Calculated properties

LDA run on chromium manganese silicide Cr3MnSi4 (R3), +0.8% (0001) biaxial strain (remark: doubtful) finished: net magnetic moment μ = 0.1 μ_B/atom
LDA run on ordered GaSe0.25S0.75, 2D form, +0.8% in-plane uniaxial strain perpendicular to the shortest lattice vector (remark: doubtful) finished: CBM depth below vacuum = 4.1 eV